First-principles data

Crystal, Symmetry, Case, experiment, Theory, Remark, Result
CuKN₂V, "P4̄m2, #115", -1% isotropic strain within the (001) plane, -, GGA-PBEsol, doubtful, near-E_F spin polarization 15.16 %; maximum local spin moment 0.675 μB
RhCu, P-6m2, -, -, AM05, doubtful, near-E_F spin polarization -5.26 %
BePb₂SrTi, "P4/nmm, #129", -0.75% isotropic strain within the (001) plane, -, GGA-PBE, -, near-E_F spin polarization -10.86 %; strain energy -0.058 meV per atom
Mn₂P, "P6̄2m, #189", "spin-polarized, FM", "Mn2P (hexagonal, P-62m): ordered moment 1.68 μB (for Mn, 4.2 K, Mn II site)", GGA-PBE, -, near-E_F spin polarization 41.45 %; maximum local spin moment 2.570 μB
Ag₃Co₃Fe₂, "P4mm, #99", "[001] axis strained by +1.5%, remaining dimensions unchanged", -, GGA-PBEsol, doubtful, near-E_F spin polarization -51.19 %
AlLa₂MnO₆, "P4/mmm, #123", at 12 gigapascals, -, PW91, doubtful, near-E_F spin polarization -53.05 %; maximum local spin moment 3.074 μB
HfTi2VSe8, P2/m, -, -, r2SCAN+rVV10, -, near-E_F spin polarization 50.79 %; maximum local spin moment 1.551 μB
Pt2RuNiSi4, Pm, -, -, GGA-PBE, -, near-E_F spin polarization 0.40 %; maximum local spin moment 0.227 μB